{"compound": "YAg2Ga2", "space_group": "I4/mmm, no. 139", "system": "external pressure of 7.5 GPa", "method": "DFT-r2SCAN", "density of states within about 0.2 eV of the Fermi level [states/eV per atom]": 0.463}
{"compound": "Ca2SnO4", "space_group": "Pbam, no. 55", "system": "-1.5% (010) biaxial strain", "method": "DFT-r2SCAN", "energy relative to the unstrained cell [meV/atom]": 4.715, "mean in-plane stress, positive in tension [GPa]": -3.654}